{"compound": "ordered W0.5Mo0.5O3", "space_group": "No. 2", "method": "r2SCAN+U+rVV10", "Raman shift of the strongest line above 50 cm⁻¹ [1/cm]": 825, "differential Raman cross-section per unit volume of the most intense peak above 50 cm⁻¹ [10⁻⁹ per cm and steradian]": 4333.9, "total Raman dS/dΩ (non-LO modes with ω > 50 cm⁻¹) [10⁻⁹ per cm and steradian]": 24177.6, "integrated intensity of the strongest Raman mode normalized to the total spectral area [%]": 18, "highest zone-centre vibrational wavenumber excluding the longitudinal-optical (LO) shift [1/cm]": 1056}
{"compound": "Be2B2O5", "space_group": "C2/c", "method": "r2SCAN", "Raman shift of the strongest line above 50 cm⁻¹ [1/cm]": 421, "differential Raman cross-section per unit volume of the most intense peak above 50 cm⁻¹ [10⁻⁹ per cm and steradian]": 11.4, "total Raman dS/dΩ (non-LO modes with ω > 50 cm⁻¹) [10⁻⁹ per cm and steradian]": 35.8, "integrated intensity of the strongest Raman mode normalized to the total spectral area [%]": 32, "highest zone-centre vibrational wavenumber excluding the longitudinal-optical (LO) shift [1/cm]": 1394}